Simulation summary

compound & symmetry & system & functional & E_vac − E_CBM [eV] & experiment \\
\hline
titanium dioxide & P6_222, hexagonal & (10-11) slab, 7.8 Å film & LAK & 4.31 & TiO2 (phase not stated): electron affinity 4.1 eV \\